Simulation summary

PBE+U gives iron(III) fluoride (space group Im3̄) a net spin moment of 0.00 Bohr magnetons per atom.
r2SCAN gives La₂TiTaN₅ (space group P4mm) a net spin moment of 0.00 Bohr magnetons per atom.
r2SCAN predicts that LuCu2BS4 (space group I-42m) has a net spin moment of 0.00 Bohr magnetons per atom.
r²SCAN+U gives CoFeGaO₄ (space group P4₁22) (remark: the magnetic order is undecided) a net spin moment of 1.14 Bohr magnetons per atom. As measured, CoFeGaO4 (spinel, Fd-3m) has a saturation moment per atom of 0.439 μB (quenched).
PBE gives Cs₂NaLaI₆ (space group Fm3̄m) a net spin moment of 0.00 Bohr magnetons per atom.
r2SCAN predicts that K₂NiP₂ (space group Cmcm) has a net spin moment of 0.13 Bohr magnetons per atom.
r²SCAN+D4 gives AcTeBr (space group Pnma) a net spin moment of 0.00 Bohr magnetons per atom.
PBE gives kermesite (antimony oxysulfide) (space group P1̄) a net spin moment of 0.00 Bohr magnetons per atom.
PBE gives NbPS (space group Immm) a net spin moment of 0.00 Bohr magnetons per atom.
r2SCAN predicts that KCu₂F₅ (space group C2/c) has a net spin moment of 0.00 Bohr magnetons per atom.
HSE06 predicts that Sr₂BC₂N₂(CN) (space group Cm) has a net spin moment of 0.00 Bohr magnetons per atom.
r2SCAN gives Ta₂CN (space group P4/mmm) a net spin moment of 0.00 Bohr magnetons per atom.
PBE predicts that LiLaSn₂ (space group Cmcm) has a net spin moment of 0.00 Bohr magnetons per atom.
PBE predicts that SiB₂O₅ (space group Cc) has a net spin moment of 0.00 Bohr magnetons per atom.
r²SCAN+rVV10 gives ThMn₂Si₂ (space group I4/mmm) a net spin moment of 0.00 Bohr magnetons per atom.
r2SCAN predicts that K2LiCuH6 (space group Fm-3m) has a net spin moment of 0.00 Bohr magnetons per atom.